tetragonal ScSbS (P4/nmm, #129); HSE12 (remark: doubtful); computed electronic band gap: 0.40 eV
trigonal ordered Sb₂S₁.₅SeTe₀.₅ (P3m1, #156); evGW0@r2SCAN; computed electronic band gap: 0.72 eV
trigonal Al₆Se₅S (P3m1, #156), +3% biaxial strain in the (0001) plane; HSE06+D3; computed electronic band gap: 1.86 eV
FePtPdNi (Pmm2); AM05; computed electronic band gap: 0.00 eV
orthorhombic TaNiGa (Cmcm, #63), -1% biaxial strain in the (010) plane; HSE; computed electronic band gap: 0.00 eV
monoclinic ordered GaSe₀.₅S₀.₅ (P2/m, #10); CAM-B3LYP; computed electronic band gap: 4.70 eV
cubic PdAgZnCd (F4̄3m, #216); r²SCAN; computed electronic band gap: 0.00 eV
tetragonal La₅TiSe₄ (I4/m, #87); HSE; computed electronic band gap: 0.00 eV